OH-terminated disordered RuO2 layer on Ru(0001) at 3.8 OH/nm², modelling native ruthenium oxide, MoCl5 adsorbed on a full inhibitor layer of 3-hexyne (bound by hexyne → C6H10*; 0.6 per nm²), at a gas pressure of 10 Pa, in a 1.57 nm² simulation cell by transition-state theory on optB88-vdW//r2SCAN+rVV10 (remark: not checked against measurements; its electronic state is in doubt; one patch of a glass that a learned potential made; with estimated vibrations) => log10 of the equilibrium fractional coverage by the intact molecule, ignoring reactions (400 °C) -0.8
clean (111) facet of Rh, HfCl4 adsorbed on a full inhibitor layer of aniline (bound by aniline → C6H6N* + ½ H2; 3.0 per nm²), less one molecule per cell,, at a gas pressure of 10 Pa, in a 0.99 nm² simulation cell by transition-state theory on r2SCAN+rVV10 (remark: not checked against measurements; r2SCAN+rVV10's magnetism here may be an artefact; the inhibitors move aside, over an unknown barrier; with estimated vibrations) => log10 of the equilibrium fractional coverage by the intact molecule, ignoring reactions (250 °C) 0.0
clean (111) facet of Cu, TiI4 adsorbed on a full inhibitor layer of aniline (bound by aniline → C6H6N* + ½ H2; 5.4 per nm²), at a gas pressure of 10 Pa, in a 1.48 nm² simulation cell by transition-state theory on r2SCAN+rVV10 (remark: not checked against measurements; with estimated vibrations) => log10 of the equilibrium fractional coverage by the intact molecule, ignoring reactions (400 °C) -11.0
amorphous MoO3 with 4.1 OH per nm² (a model of molybdenum's native oxide), carrying the product of MoOCl4 → MoOCl3* + Cl*, H2 adsorbed, 1.46 nm² cell, gas at 10 Pa by transition-state theory on ωB97M-V//r2SCAN+rVV10 (remark: not checked against measurements; one patch of a glass that a learned potential made; the precursor's own reaction is doubtful) => log10 of the equilibrium fractional coverage by the intact molecule, ignoring reactions (250 °C) -6.6